DFT results

Formula  Symmetry  System  Method  Remark  Result
CaLaNiCu  Amm2  -  DFT-PBEsol  -  N(E) within ~0.2 eV of EF 0.750 states/eV per atom; Fermi-surface average of vF 3.474 10⁵ m/s; shear modulus (VRH average) 19.82 GPa; E_VRH 52.58 GPa; ν (Hill average) 0.327; polycrystalline longitudinal elastic wave velocity vl 3.701 km/s
CaRhAl4Si2  P4/mmm, no. 123  -  DFT (LDA)  -  N(E) within ~0.2 eV of EF 0.196 states/eV per atom
BaPd2Ga  R-3m, no. 166  -  WC  -  N(E) within ~0.2 eV of EF 0.480 states/eV per atom; Fermi-surface average of vF 5.121 10⁵ m/s
Hf3NbCN2  I4mm, no. 107  -  WC  -  N(E) within ~0.2 eV of EF 0.375 states/eV per atom
BaMgCu2P2  P-3m1, no. 164  biaxially strained by +1% in the (11-20) plane  r²SCAN+SOC  -  N(E) within ~0.2 eV of EF 0.088 states/eV per atom
HfTiN2  Pmmn, no. 59  -  r²SCAN+SOC  -  N(E) within ~0.2 eV of EF 0.356 states/eV per atom
Li2Ga  Cmcm, no. 63  under uniaxial strain of +2% in the [010] direction  DFT (LDA)  -  N(E) within ~0.2 eV of EF 0.235 states/eV per atom; strain energy 0.828 meV atom⁻¹; σ_uniaxial (tensile > 0) 0.880 GPa
Cu4AgIn  Cmmm  -  rev-vdW-DF2  -  N(E) within ~0.2 eV of EF 0.316 states/eV per atom
YZn2Ga2  I4/mmm  at 1.5 GPa  DFT-r2SCAN  -  N(E) within ~0.2 eV of EF 0.234 states/eV per atom
TaMo7  I4/mmm  -  MS-PBEl  -  N(E) within ~0.2 eV of EF 0.520 states/eV per atom
HfTiNbGa  P4mm, no. 99  -  r²SCAN+SOC  -  N(E) within ~0.2 eV of EF 0.957 states/eV per atom; Fermi-surface average of vF 3.605 10⁵ m/s
B1 CdSe  -  biaxially strained by -1.2% in the (110) plane  vdW-DF-cx  -  N(E) within ~0.2 eV of EF 0.287 states/eV per atom; Fermi-surface average of vF 3.878 10⁵ m/s; strain energy 2.310 meV atom⁻¹; average in-plane stress (tensile positive) -1.401 GPa
Fe2Co3Ni  C2/m  -  PBEsol+SOC  -  N(E) within ~0.2 eV of EF 0.901 states/eV per atom; maximum site-projected spin moment 2.545 μ_B; maximum absolute site-resolved orbital moment m_orb 0.075 μ_B
Ag2In2Se3S  Pm  -  LAK  -  N(E) within ~0.2 eV of EF 0.033 states/eV per atom
SrY2P  R-3m, no. 166  -  N12  -  N(E) within ~0.2 eV of EF 1.011 states/eV per atom; Fermi-surface average of vF 2.441 10⁵ m/s
LaPd2Al  Pmmn  -  DFT-r2SCAN  doubtful  N(E) within ~0.2 eV of EF 0.478 states/eV per atom